DFT results

Pd5Bi2 (space group C2/m) (r2SCAN-optimized geometry with lattice parameters b < c < a) was studied in PBEsol + Boltzmann transport with a constant relaxation time (remark: the same calculation in r2SCAN missed its lab check on Hall coefficients for a constant mean free path), where its ordinary Hall effect (OHE) coefficient averaged over orientations at 295 K (weak field, negative for electrons) equals 0.772 ×10⁻¹⁰ m³/C.
Within transition-state theory on r2SCAN+rVV10, the reaction OH* + aniline → NHPh* + H2O on wurtzite-type CoO(0001) surface with a bridging OH coverage of 5.7 nm⁻² (model of the native oxide of Co) (in-plane cell area 1.40 nm², pressure of the gas 10 Pa) (remark: not checked against measurements) is found to have a kB T² d ln k_des/dT for the gaseous product at 250 °C of 0.81 eV, a log10(ν_des / s⁻¹) of the gaseous product at 250 °C of 16.5 and a decadic logarithm of the rate constant for release of the gaseous product from the surface in s⁻¹ at 250 °C of 8.7.
the gas-phase dissociative ionization e⁻ + Me2C=CH2 → CH3CCH2 + CH3⁺ + 2 e⁻ (parent molecule: isobutene) was studied in B2GP-PLYP-D3(BJ)//ωB97X-D3(BJ) (remark: this method's mean absolute error is over its lab check's limit), where its 0 K thermochemical limit for the reaction equals 13.91 eV.
Within HSE06, a Mn interstitial defect in Si (charge state +2, total spin 5/2, approximate point group Td (-43m)) is found to have an integrated spin density summed over all Mn sites of 4.19 electrons and an integrated spin density summed over all Si sites of 0.81 electrons.
Within HSE06, t-phase (P42/nmc) HfO2 with Al and Ti dopants on 6.25% and 3.12% of the cation sites and compensating vacancies on 1.56% of the O sublattice (no applied stress, one SQS realization with cell contents Hf29Al2TiO63) (remark: not checked against measurements; the tetragonal cell is distorted, and is tetragonal only on average) is found to have a min(apc, bpc, cpc) of 5.047 Å, a bpc (apc ≤ bpc ≤ cpc) of 5.056 Å and a largest of the three pseudocubic cell lengths of 5.191 Å.
Within scalar-relativistic LDA, an isolated pair of neutral H and Sc atoms (lowest electronic state found, relative to the separate atoms) (remark: not checked against measurements) is found to have an interaction energy ΔE_int at 0.05 Å of 4309.2 eV, an interaction energy ΔE_int at 0.07 Å of 2754.2 eV, an interaction energy ΔE_int at 0.1 Å of 1646.1 eV, an interaction energy ΔE_int at 0.125 Å of 1166.9 eV, an interaction energy ΔE_int at 0.15 Å of 871.6 eV and an interaction energy ΔE_int at 0.2 Å of 539.8 eV.
MoOI4/t-MoSi2(112) (Si-terminated) was studied in detailed balance with unit sticking on rev-vdW-DF2 (remark: this method missed its lab check on binding energies; the surface itself rearranges; some starts fell apart, so it may be short-lived), where its log10 k_des(200 °C) in s⁻¹ equals -24.5, its log10 k_des(300 °C) in s⁻¹ equals -17.0 and its log10 k_des(400 °C) in s⁻¹ equals -11.8.
The reaction [C4H9S]* + HfI4 → I* + [C4H9S]HfI3 at a full inhibitor layer of butanethiol (bound by BuSH + OH* → C4H9S* + H2O; 3.3 per nm²) on a-HfO2 with an OH site density of 6.7 sites/nm² (in-plane cell area 1.19 nm², pressure of the gas 10 Pa) was studied in transition-state theory on HSE06-D3(BJ)//r2SCAN+rVV10 (remark: not checked against measurements; in the adsorbed product the ligand only bridges to the surface; one patch of a glass that a learned potential made; with estimated vibrations), where its kB T² d ln k_des/dT for the gaseous product at 250 °C equals 1.27 eV and its decadic logarithm of the rate constant for release of the gaseous product from the surface in s⁻¹ at 250 °C equals 8.4.
the conversion of HF and SiHCl(SiH3)2 to HCl and SiHF(SiH3)2 in an aqueous medium (undissociated species, c = 1 mol/L, pure H2O as implicit solvent only) was studied in ωB97M-V/C-PCM//B3LYP-D4 (remark: checked against only a few measurements), where its ΔG_rxn at 25 °C equals -18.8 kJ/mol.
cyclo[C(CH2CH3)(SiH)CHCHCHCH]* → cyclo[C(CH2CH3)(Si)CHCHCHCH]* + H* on CsCl-type RuSi(110) with mixed Ru/Si termination was studied in harmonic transition-state theory on r2SCAN+rVV10//rev-vdW-DF2 (remark: the same calculation in rev-vdW-DF2 missed its lab check on barriers), where its log10 of the forward rate coefficient in s⁻¹ at 200 °C equals 6.8, its log10 of the forward rate coefficient in s⁻¹ at 300 °C equals 8.0, its log10 of the forward rate coefficient in s⁻¹ at 400 °C equals 8.8 and its log10 of the backward rate constant in site⁻¹ s⁻¹ at 300 °C and unit coverages equals 10.1.
Within LDA on rescaled PBEsol geometries, the (7 -1 1) free surface of Al (space group Fm-3m) (off-cut from (100), not reconstructed) (remark: not checked against measurements) is found to have a surface energy of 1.15 J/m^2.
F-atom loss on electron ionization of gaseous SiF2(OSiH3) (products: SiF(OSiH3)⁺ + F + 2 e⁻) was studied in PBE0-D3(BJ)//ωB97X-D3(BJ) (remark: not checked against measurements), where its 0 K thermochemical limit for the reaction equals 13.92 eV.
Within one-shot HSE06 on r2SCAN+rVV10 orbitals and geometries, a free-standing (111) film of 5 cation layers cut from polar orthorhombic (Pca21) ZrO2 (polar axis c, with 1 H2O taken up on each face and 1 × (H⁺ taken off on the positive face and H⁺ added on the negative face) per 46 Å² cell) (remark: this method missed its lab check; sensitive to the arrangement of H; the k-mesh can miss a band edge) is found to have a bulk-referenced IP on the positive side of the polarization of 7.60 eV and an ionisation energy from the bulk band edge (polarisation's negative face) of 7.57 eV.
The ligand transfer F* + SiCl4 → Cl* + SiFCl3, which hands Cl to a top La atom (originally bonded to 9 F; already with 2 Cl in place of as many F) on (0001)-oriented LaF3 surface (cell area 1.33 nm²) was studied in r2SCAN+rVV10 (remark: other bonds change too), where its qTS(F) of the reacting atom (Bader) equals -0.89 e, its qTS(Si) of the reacting atom (Bader) equals 3.07 e and its qTS(Cl) of the reacting atom (Bader) equals -0.72 e.
Within r2SCAN + Landauer transport, the asymmetric 40.5° grain boundary (5 -14 3)/(-5 -13 6) (Σ23) in fcc Au (remark: this method missed its lab check; a form of nearly equal energy has another resistance) is found to have an area-specific resistance of 0.257 fΩ m², a mean reflection coefficient for electrons arriving from the (5 -14 3) grain of 18.6 %, a mean reflection coefficient for electrons arriving from the (-5 -13 6) grain of 18.1 % and a Landauer G/A of 0.7166 ×10¹⁵ S/m².
Within ωB97M-V//ωB97X-D3(BJ), the gas-phase dissociative ionization e⁻ + POBr2 → POBr + Br⁺ + 2 e⁻ (remark: not checked against measurements) is found to have a 0 K thermochemical limit for the reaction of 12.65 eV.
Within HSE06, P42/nmc tetragonal ZrO2:(Y,F), Y on 6.25% of cation sites, F on 3.12% of anion sites (no applied stress, one SQS realization with cell contents Zr30Y2O62F2) (remark: not checked against measurements) is found to have a theoretical band gap (counting any defect levels) of 5.76 eV.
pseudomorphic Pt on Nb(100) was studied in PBEsol (remark: the same calculation in r2SCAN+rVV10 missed its lab check on wetting; the program warned about an electronic state), where its binding energy per atom of the first monolayer relative to free atoms (positive = bound) equals 7.90 eV.
Within PBE0-D3(BJ)/SMD//B3LYP-D4, the aqueous oxidation of the Si-H bond of Si(OSiH3)3-H (a cluster model of silicon's native oxide) by peracetic acid (1 M etchant, +3 explicit H2O, multi-step oxidation) (remark: this method missed its lab check) is found to have a free energy of the pre-reaction complex with respect to the isolated reactants at 25 °C of 26.7 kJ/mol, a ΔG(separated reactants → intermediate adduct) at 25 °C of 72.4 kJ/mol, a Gibbs energy at 25 °C of the second activated complex (formation of H–O, scission of Si–H and O–O, transfer of hydrogen) taking the separated reactants as zero of 96.0 kJ/mol and a Gibbs free energy of the product complex relative to the separated reactants at 25 °C of -427.2 kJ/mol.
A Si dangling bond (backed by two Si and one Ge, a centre of the Pb family) near the interface of SiO2 on Si0.5Ge0.5(001) strained to Si (0.9 Å into the Si0.5Ge0.5 from interface 1) was studied in r2SCAN (remark: one site in one model; the same calculation in HSE06 failed its lab check on Si and SiC), where its defect transition level (0/-1) above EV of Si0.5Ge0.5 equals 0.10 eV.
Ni2TiSn (space group Fm-3m) (r2SCAN-optimized geometry) was studied in PBEsol + Boltzmann transport with a constant mean free path (remark: the same calculation in r2SCAN missed its lab check; the lattice has imaginary phonons at 295 K in one or more functionals), where its apparent carrier conc. n_Hall at 295 K (from magnitude of avg. RH) equals 2.11 ×10²² cm⁻³ and its Hall mobility per nm of mean free path at 295 K equals 2.29 cm²/Vs.
A F interstitial defect in quartz (SiO2) (space group P3221) (charge -1, atom: Si with 4 O at 1.65 to 1.73 Å and 1 F at 1.72 Å, 1.7 Å from the defect) was studied in HSE06 ΔSCF on r2SCAN geometries (remark: such values missed their lab check; the frozen core may make Si's shifts 10 to 20% too large), where its Si 2p core-electron binding energy shift (ΔCEBE) relative to the pristine lattice equals -1.39 eV.
W migration by the vacancy mechanism in Ta (space group Im-3m) (on Ta's site, paired with a vacancy of Ta) was studied in optB86b-vdW on r2SCAN geometries (remark: the same calculation in r2SCAN missed its lab check on differences between solutes), where its Ea for diffusion, equilibrium cv equals 4.57 eV and its extrinsic diffusion activation energy (fixed vacancy concentration) equals 1.38 eV.
the reactant complex (RC) for the abstraction GaF3(g) + SiH3(g) → GaF2(g) + SiH3F(g) (spin doublet) was studied in ωB97X-D3(BJ), where its Ga-F internuclear distance for the bond broken in going from reactants to products equals 1.75 Å, its Mayer bond order of the reaction's scissile Ga–F bond equals 0.99, its d(Si–F) for the bond formed by the reaction equals 3.37 Å and its Si-F Mayer bond order (bond formed by the reaction) equals 0.03.
t-phase (P42/nmc) ZrO2 with La and Ce dopants on 12.5% and 6.25% of the cation sites and compensating vacancies on 3.12% of the O sublattice (no applied stress, one SQS realization with cell contents Zr26La4Ce2O62) was studied in r2SCAN (remark: the same calculation in r2SCAN+rVV10 missed its lab check; the polar phase is strongly distorted; the tetragonal cell is distorted, and is tetragonal only on average), where its relative energy with respect to the ferroelectric Pca2_1 phase equals -17.7 meV per formula unit.
the aqueous conversion of [Ru(SO4)(H2O)5]⁺ (octahedral, doublet, ligand bound by 1 sulfuryl O) to [Ru(HSO4)(OH)(H2O)4]⁺ (octahedral, doublet, ligand bound by 1 sulfuryl O, protonated at sulfuryl O) (balanced by liquid water; ligand, in any protonation state: sulfate) was studied in LC-ωPBE-D3(BJ)/SMD//B3LYP-D4 with no outer waters (remark: not checked against measurements), where its change in standard Gibbs free energy at 25 °C equals 10.2 kJ/mol.
A Si vacancy in W5Si3 (space group I4/mcm) (site of multiplicity 4 and symmetry 422) was studied in r2SCAN + dilute-defect thermodynamics with r2SCAN vibrations (remark: this method missed its lab check on diffusion in compounds), where its log10 ceq (per lattice site) at 400 °C, stoichiometric composition equals -7.1, its lg cd at thermal equilibrium, 400 °C, +0.2 at.% Si off stoichiometry, cd per lattice site equals -10.9 and its lg cd at thermal equilibrium, 400 °C, +0.2 at.% W off stoichiometry, cd per lattice site equals -5.6.
Within RPBE//rev-vdW-DF2, splitting of chemisorbed CH3CCH into adsorbed CH3CC and a hydrogen adatom on Si-terminated NbSi2(10-12) is found to have an activation barrier relative to the adsorbed reactant of 1.37 eV and an apparent activation energy relative to the gas-phase reactant of -0.39 eV.
Within ωB97M-V/SMD//B3LYP-D4, the intermediate state in Si-N bond cleavage by H3PO4(aq) in SiCN modeled as the cluster Si(OH)3-NHSi(CH3)3 (3 further explicit waters, etchant at 1 mol/L, associative path; at this point: adduct) is found to have a WBI of the Si–N bond to the leaving group of 0.44, an IAO charge on the central Si atom of 1.84 e and an IAO charge q(N) of the leaving atom of -0.92 e.
Within LAK on r2SCAN geometries, an O atom (bonded to 2 In and 2 Zn; 3.39 Å from the defect) at an O vacancy (charge 0; the missing O was bonded to 1 In, 1 Ga and 1 Zn; nearest metals Ga at 1.4 Å, Zn at 1.8 Å, In at 2.2 Å, Zn at 3.0 Å and In at 3.5 Å) in low-density a-InGaZnO4 (ρ = 5.24 g/cm³) (remark: such values missed their lab check; a learned potential made the glass; the sign means little, as η is near 1) is found to have a ¹⁷O quadrupolar coupling constant C_Q of 3.05 MHz.
Within LAK, YIr4B4 (space group P42/n) (r2SCAN-optimized geometry) is found to have a ballistic conductance per unit area across the (001) plane of 0.376 ×10¹⁵ S/m², a ballistic conductance per unit area across the (100) plane of 0.163 ×10¹⁵ S/m², a ballistic conductance per unit area across the (110) plane of 0.168 ×10¹⁵ S/m², a ballistic conductance per unit area across the (101) plane of 0.342 ×10¹⁵ S/m² and a ballistic conductance per unit area across the (111) plane of 0.317 ×10¹⁵ S/m².
a single Ti atom adsorbed on a suspended 2H-WTe2 monolayer was studied in HSE06 (remark: the same atoms are lower as another defect; not checked against measurements), where its binding energy of the free neutral atom to the sheet (positive if bound) equals 1.80 eV.